crystal, case, functional, remark, result
isolated slab with 8 metal-atom layers built from bulk P42/nmc Hf0.5Zr0.5O2 in the (112) orientation, "indexed on a 3.6 × 3.6 × 5.2 Å cell, Hf and Zr in alternate planes, with 1 NH3 taken up on each face per 37 Å² cell", one-shot HSE06 on r²SCAN+rVV10 orbitals and geometries, not checked against measurements; it may have no barrier to the lower form; sensitive to the arrangement of H; only metastable; the k-mesh can miss a band edge, higher of the two faces' vacuum levels minus the valence band edge energy 6.60 eV; ionization energy of the surface with the lower vacuum level 6.47 eV; electron affinity Eea of the termination with the higher vacuum energy 1.92 eV; electron affinity χ at the face with the lower vacuum level 1.79 eV; calculated electronic band gap (counting any surface states) 4.68 eV
the reaction Ir(CH2CHCHCH2)(Cp)* → Ir(CH2CHCCH2)(Cp)* + H* on Ir(211), -, r²SCAN+rVV10//rev-vdW-DF2, "the same calculation in rev-vdW-DF2 missed its lab check; the barrier may be too low, as DFT didn't follow the whole path; DFT didn't follow the whole path", barrier height from the adsorbed reactant to the transition state 0.33 eV